Computed values

r²SCAN+rVV10 shifted to the HSE06 gap gives C17H13F3O2S (P-1) an E_onset (direct absorption, α = 1/μm) of 3.58 eV, a calculated absorption threshold measured from the band-gap energy of 0.08 eV, an E_onset (direct absorption, α = 10/μm) of 3.64 eV, an α_dir(589 nm) of 0.00 per μm and a theoretical maximum power conversion efficiency of a 0.5 μm thick solar cell from direct absorption of 1.0 %.
r²SCAN+rVV10 shifted to the HSE06 gap predicts that CaCl6Rb2Sr (P21/c) has an E_onset (direct absorption, α = 1/μm) of 6.92 eV, a calculated absorption threshold measured from the band-gap energy of 0.03 eV, an E_onset (direct absorption, α = 10/μm) of 7.56 eV, an α_dir(589 nm) of 0.00 per μm and a theoretical maximum power conversion efficiency of a 0.5 μm thick solar cell from direct absorption of 0.0 %.
r²SCAN+U shifted to the HSE06 gap predicts that CLiMnO7S (P21) has an E_onset (direct absorption, α = 1/μm) of 3.45 eV, a calculated absorption threshold measured from the band-gap energy of 0.03 eV, an E_onset (direct absorption, α = 10/μm) of 4.02 eV, an α_dir(589 nm) of 0.00 per μm and a theoretical maximum power conversion efficiency of a 0.5 μm thick solar cell from direct absorption of 0.9 %.
r²SCAN+rVV10 shifted to the HSE06 gap predicts that Br3InRb2 (C2/c) has an E_onset (direct absorption, α = 1/μm) of 3.79 eV, a calculated absorption threshold measured from the band-gap energy of 0.10 eV, an E_onset (direct absorption, α = 10/μm) of 3.89 eV, an α_dir(589 nm) of 0.00 per μm and a theoretical maximum power conversion efficiency of a 0.5 μm thick solar cell from direct absorption of 0.3 %.
r²SCAN+rVV10 shifted to the HSE06 gap predicts that RbPb2PuCl8 (Pmmm) has an E_onset (direct absorption, α = 1/μm) of 5.28 eV, a calculated absorption threshold measured from the band-gap energy of 1.82 eV, an E_onset (direct absorption, α = 10/μm) of 6.35 eV, an α_dir(589 nm) of 0.00 per μm and a theoretical maximum power conversion efficiency of a 0.5 μm thick solar cell from direct absorption of 0.1 %.
r²SCAN shifted to the HSE06 gap gives strontium molybdate(VI) (P21/c) an E_onset (direct absorption, α = 1/μm) of 5.79 eV, a calculated absorption threshold measured from the band-gap energy of 0.04 eV, an E_onset (direct absorption, α = 10/μm) of 5.90 eV, an α_dir(589 nm) of 0.00 per μm and a theoretical maximum power conversion efficiency of a 0.5 μm thick solar cell from direct absorption of 0.0 %.
r²SCAN shifted to the HSE06 gap predicts that Rb3ZnH5 (I4/mcm) has an E_onset (direct absorption, α = 1/μm) of 4.40 eV, a calculated absorption threshold measured from the band-gap energy of 0.08 eV, an E_onset (direct absorption, α = 10/μm) of 5.40 eV, an α_dir(589 nm) of 0.00 per μm and a theoretical maximum power conversion efficiency of a 0.5 μm thick solar cell from direct absorption of 0.0 %.
r²SCAN+rVV10 shifted to the HSE06 gap gives RbCl4F (C2/c) an E_onset (direct absorption, α = 1/μm) of 3.88 eV, a calculated absorption threshold measured from the band-gap energy of 0.23 eV, an E_onset (direct absorption, α = 10/μm) of 4.43 eV, an α_dir(589 nm) of 0.00 per μm and a theoretical maximum power conversion efficiency of a 0.5 μm thick solar cell from direct absorption of 0.1 %.